S$_{8}$TiVZr$_{2}$ (No. 164) by r2SCAN+D3(BJ) -> calculated gap between filled and empty levels 0.000 eV
Rh$_{6}$S$_{5}$SbSn$_{6}$ (No. 1), far configuration by HSE06 -> calculated gap between filled and empty levels 0.000 eV
ScBiO3 (R-3), neutral Sc vacancy, 30-atom cell by DD-RSH-CAM -> calculated gap between filled and empty levels 1.768 eV, net spin moment of the cell 1 μB, largest spin moment on one atom 0.217 μB
Sn2Pt2S7Te (Cm), neutral S vacancy (site 3 of 5), 24-atom cell by PBEsol -> calculated gap between filled and empty levels 0.037 eV
Br$_{2}$Cl$_{4}$Cs$_{2}$Sn (No. 139), I atom occupying a Br lattice site, site fraction 1/8 by DD-r2SCANH -> calculated gap between filled and empty levels 4.548 eV
CSi$_{11}$ (No. 25), neutral native Si interstitial, supercell size: 48 atoms by PBEsol -> calculated gap between filled and empty levels 0.070 eV
BrLuS (No. 59), As atom occupying a S lattice site, site fraction 1/8 by DD-r2SCANH -> calculated gap between filled and empty levels 2.007 eV, net spin moment of the cell 1 μB, largest spin moment on one atom 0.516 μB
AcLi$_{2}$NaP$_{2}$ (No. 164) by HSE06 -> calculated gap between filled and empty levels 1.472 eV
AsGa$_{2}$In$_{5}$Sb$_{6}$ (No. 1) by HSE06 -> calculated gap between filled and empty levels 0.134 eV
In7PdSb8 (P-4m2), far pair by r²SCAN -> calculated gap between filled and empty levels 0.000 eV
stannite-type Cu$_{2}$S$_{4}$SnZn, Ta atom occupying a Cu lattice site, site fraction 1/8 by vdW-DF3-opt1 -> calculated gap between filled and empty levels 0.000 eV
β-Al$_{9}$Mn$_{3}$Si by LDA (remark: doubtful: the moment doesn't fit the electron count, so bands are partly filled on this k-mesh) -> calculated gap between filled and empty levels 0.000 eV
stannite Cu$_{2}$GeTe$_{4}$Zn, Re atom occupying a Ge lattice site, site fraction 1/5 by LDA -> calculated gap between filled and empty levels 0.000 eV
Hf3Zr2S8Te2, Ti substituting for Zr (next to 6 S) in a sheet, 1 in 4 by r2SCAN+SOC -> calculated gap between filled and empty levels 0.000 eV
B20 CoSi (P213), Sb substituting for Co, 6.25% Sb by PBEsol -> calculated gap between filled and empty levels 0.000 eV
Ca$_{4}$Sn$_{2}$Zn (No. 166) by HISS -> calculated gap between filled and empty levels 0.000 eV
CoBiAsO5 (P-1), Sb substituting for Bi, 1 in 4 by PBEsol -> calculated gap between filled and empty levels 0.208 eV
ordered Sn$_{0.1875}$Ge$_{0.6875}$Si$_{0.125}$ (No. 156) by HISS -> calculated gap between filled and empty levels 0.069 eV
In$_{2}$NP (No. 8), neutral vacant In site (site 5 of 6), supercell size: 36 atoms by PBEsol (remark: doubtful: the moment doesn't fit the electron count, so bands are partly filled on this k-mesh) -> calculated gap between filled and empty levels 0.000 eV
AlLaSe$_{3}$ (No. 12), As atom occupying a Se lattice site (next to 2 Al), site fraction 1/18 by HSE06 -> calculated gap between filled and empty levels 0.956 eV, net spin moment of the cell 1 μB, largest spin moment on one atom 0.311 μB
CuIn$_{3}$P$_{2}$S$_{2}$ (No. 115) by LDA -> calculated gap between filled and empty levels 0.020 eV
BiCsNa$_{2}$ (No. 59), Ge atom occupying a Bi lattice site, 12.5% Ge substitution by HSE06 -> calculated gap between filled and empty levels 0.000 eV
Br$_{2}$OSr$_{2}$ (No. 72), N atom occupying an O lattice site, site fraction 1/6 by DD-r2SCANH -> calculated gap between filled and empty levels 4.008 eV, net spin moment of the cell 1 μB, largest spin moment on one atom 0.812 μB
β-Ga$_{2}$Se$_{3}$ (No. 9), Rh atom occupying a Ga lattice site (site 1 of 2), 8.33% Rh substitution by HSE06 -> calculated gap between filled and empty levels 0.905 eV